Simulation summary

* GaIr<sub>2</sub>YCa in Imm2: HSE min. optical phonon freq. at Γ (imag. as negative) 89.70 cm^-1